| formula | symmetry | method | mixing enthalpy with respect to P-4m2 Ba2Ga3Al4Ge and P-4m2 Ba2Ga3Al4Si [meV per atom] |
|---|---|---|---|
| Ba4Ga6Al8SiGe | I-42m | HSE06 | -0.483 |